- Ni2 Si2 Sm1 [I4/mmm, #139], (100) slab, 7.9 Å film: DFT-PBEsol avg. NN distance rNN 2.384 Å, distance between the top and bottom atomic planes of the slab 6.066 Å, shortest interatomic distance d_min 2.219 Å
- WPt5Cu4 [P4/mmm], (110) surface, 5.9 Å film: DFT (r2SCAN) avg. NN distance rNN 2.611 Å, distance between the top and bottom atomic planes of the slab 4.043 Å, shortest interatomic distance d_min 2.579 Å
- neodymium nitride [Fm-3m, #225], (110) slab, 3.5 Å film: DFT-PBEsol avg. NN distance rNN 2.175 Å, distance between the top and bottom atomic planes of the slab 1.715 Å, shortest interatomic distance d_min 2.175 Å
- InAlTe3 [P21/c], (100) surface, 12.4 Å film: DFT (r2SCAN) avg. NN distance rNN 2.654 Å, distance between the top and bottom atomic planes of the slab 12.44 Å, shortest interatomic distance d_min 2.584 Å
- LaAuO [P4/nmm], (101) surface, 3.5 Å film: hybrid DFT (HSE06) avg. NN distance rNN 2.429 Å, distance between the top and bottom atomic planes of the slab 1.996 Å, shortest interatomic distance d_min 2.235 Å
- Br2 Pb3 S2, slab cut parallel to the (001) plane, about 8 Å thick (on the ordered crystal's own axes), with I for the outermost Br: DFT-PBEsol avg. NN distance rNN 2.861 Å, geometric thickness (center to center of the outermost atoms) 5.978 Å, distance from a substituent to the closest unsubstituted atom of the slab 3.184 Å
- Ge1 Pt2 Sr1 Zn1 [I-4m2, #119], (100) slab, 4.3 Å film: DFT (r2SCAN) avg. NN distance rNN 2.598 Å, distance between the top and bottom atomic planes of the slab 2.584 Å, shortest interatomic distance d_min 2.435 Å
- Cs1 S2 Sc1 [P63/mmc, #194], (11-20) slab, 5.7 Å film: hybrid DFT (HSE06) avg. NN distance rNN 2.708 Å, distance between the top and bottom atomic planes of the slab 5.318 Å, shortest interatomic distance d_min 2.413 Å
- Sc1 Se2, slab cut parallel to the (001) plane, about 10 Å thick, with S for the outermost Se: DFT-PBEsol avg. NN distance rNN 2.472 Å, geometric thickness (center to center of the outermost atoms) 8.401 Å, distance from a substituent to the closest unsubstituted atom of the slab 2.240 Å
- In1 Ti3 [Fm-3m, #225], (110) slab, 9.3 Å film: DFT-PBEsol avg. NN distance rNN 2.746 Å
- WCo [R-3m], (10-10) surface, 4.6 Å film: DFT (r2SCAN) avg. NN distance rNN 2.427 Å, distance between the top and bottom atomic planes of the slab 3.886 Å, shortest interatomic distance d_min 2.355 Å
- Co1 Cu3 [C2/m, #12], (010) slab, 4.9 Å film: DFT (r2SCAN) avg. NN distance rNN 2.421 Å, distance between the top and bottom atomic planes of the slab 3.629 Å, shortest interatomic distance d_min 2.347 Å